Within PBE0-D3(BJ)//ωB97X-D3(BJ), the splitting of FeBr(g) into atomic iron and atomic bromine (remark: not checked against measurements; includes a large, rough spin-orbit shift; a ground state's spin is unsure) is found to have a bond dissociation energy (BDE) at 0 K of 3.11 eV.
Within CCSD(T)//ωB97X-D3(BJ), the Fe + O2CH dissociation channel of the isolated Fe(O2CH) molecule (remark: not checked against measurements; a ground state's spin is unsure) is found to have a bond dissociation energy (BDE) at 0 K of 3.94 eV.
Within r²SCAN-D4//ωB97X-D3(BJ), cleavage of the SiO–F bond in gas-phase SiOF (remark: not checked against measurements) is found to have a bond dissociation energy (BDE) at 0 K of 3.90 eV.
Within ωB97M-V//ωB97X-D3(BJ), the gas-phase dissociation Cr(acac)2 → Cr(acac) + acac (acac: acetylacetonato) (remark: not checked against measurements) is found to have a bond dissociation energy (BDE) at 0 K of 5.38 eV.
the gas-phase dissociation IrCp(CO)(N2) → IrCp(N2) + CO was studied in ωB97M-V//ωB97X-D3(BJ) (remark: not checked against measurements), where its bond dissociation energy (BDE) at 0 K equals 2.66 eV.
Within PBE0-D3(BJ)//ωB97X-D3(BJ), cleavage of the Nb(OH)2–O bond in gas-phase NbO(OH)2 (remark: not checked against measurements) is found to have a bond dissociation energy (BDE) at 0 K of 7.07 eV.
Within r²SCAN-D4//ωB97X-D3(BJ), cleavage of the Mn(CO)4–Br bond in gas-phase MnBr(CO)4 (remark: not checked against measurements; a ground state's spin is unsure) is found to have a bond dissociation energy (BDE) at 0 K of 3.34 eV.
the gas-phase dissociation Si(OH)3(OMe) → Si(OH)3 + OCH3 was studied in ωB97M-V//ωB97X-D3(BJ) (remark: not checked against measurements), where its bond dissociation energy (BDE) at 0 K equals 5.32 eV.
the removal of O2CH from gaseous SiF3(O2CH) to leave SiF3 was studied in ωB97M-V//ωB97X-D3(BJ) (remark: not checked against measurements), where its bond dissociation energy (BDE) at 0 K equals 5.51 eV.
the gas-phase dissociation 1-C4H8 → C2H5 + C2H3 (parent molecule: 1-butene) was studied in PBE0-D3(BJ)//ωB97X-D3(BJ) (remark: not checked against measurements), where its bond dissociation energy (BDE) at 0 K equals 4.13 eV.
the gas-phase dissociation CH2FBr → CHFBr + H was studied in PBE0-D3(BJ)//ωB97X-D3(BJ) (remark: not checked against measurements), where its bond dissociation energy (BDE) at 0 K equals 4.04 eV.
the gas-phase dissociation SiMeBr → SiBr + CH3 was studied in ωB97M-V//ωB97X-D3(BJ) (remark: not checked against measurements), where its bond dissociation energy (BDE) at 0 K equals 3.17 eV.
cleavage of the GeFI2–I bond in gas-phase GeFI3 was studied in PBE0-D3(BJ)//ωB97X-D3(BJ) (remark: not checked against measurements), where its bond dissociation energy (BDE) at 0 K equals 2.40 eV.
the removal of CO from gaseous Rh(SiH3)(CO)3 to leave Rh(SiH3)(CO)2 was studied in r²SCAN-D4//ωB97X-D3(BJ) (remark: not checked against measurements), where its bond dissociation energy (BDE) at 0 K equals 1.53 eV.
Within B2GP-PLYP-D3(BJ)//ωB97X-D3(BJ), cleavage of the PdBr–Br bond in gas-phase PdBr2 (remark: not checked against measurements) is found to have a bond dissociation energy (BDE) at 0 K of 1.97 eV.
Within ωB97M-V//ωB97X-D3(BJ), the gas-phase dissociation Te(iPr)2 → Te(iPr) + iPr (remark: not checked against measurements; a structure keeps a stray imaginary mode) is found to have a bond dissociation energy (BDE) at 0 K of 2.02 eV.